formula, system, functional, remark, E_f (q = +1) [eV], E_f (q = -1) [eV]
N_O in low-density a-InGaZnO4 (4.75 g/cm³), "Fermi energy at the conduction band edge, ½N2 and ½O2 reference states, O site formerly bound to Ga (1.83 Å), Zn (2.00 Å), In (2.06 Å)", HISS, "a learned potential made the glass; not checked against measurements, and a related check on crystals missed; one site in one model", 6.38, 3.81